Task: estimate the DFT (r2SCAN) result for a Ga atom (bonded to 4 O; 3.24 Å from the defect) at an O vacancy holding one H (charge -1; as H on metal; the missing O was bonded to 3 Ga; nearest metals Ga at 1.6 Å, Ga at 1.9 Å, Ga at 2.1 Å, Ga at 3.2 Å and Ga at 3.4 Å) in amorphous Ga2O3 (a-Ga2O3) (remark: not checked against measurements; a learned potential made the glass; metals trap two of the electrons; without the cell's charged background, about 0.2 eV higher per unit of positive charge; with the core hole its sign may differ).
Answer: Ga 1s XPS binding energy shift (initial-state approximation) referenced to the mean of all Ga sites in the defect-free film 0.11 eV and initial-state Ga 1s core-level binding energy shift relative to the same atom in the defect-free structure 0.07 eV

Task: estimate the DFT (r2SCAN) result for a Ga atom (bonded to 4 O; 2.33 Å from the defect) at interstitial H (charge +1; as a hydroxyl; nearest metals Ga at 2.3 Å, Ga at 2.5 Å, Ga at 2.6 Å, Ga at 2.7 Å and Ga at 2.9 Å) in amorphous oxide of In and Ga in the atomic ratio 1:5 (remark: not checked against measurements; a learned potential made the glass; without the cell's charged background, about 0.2 eV higher per unit of positive charge; with the core hole its sign may differ).
Answer: Ga 1s XPS binding energy shift (initial-state approximation) referenced to the mean of all Ga sites in the defect-free film 0.30 eV and initial-state Ga 1s core-level binding energy shift relative to the same atom in the defect-free structure 0.28 eV